LDA predicts that GaZr2B (R-3m, #166) (biaxial ε_∥ = +1%, (11-20) plane) has an average DOS within approximately ±0.2 eV of the Fermi level of 0.528 states/eV per atom and a ⟨v_F⟩ of 4.174 10⁵ m/s.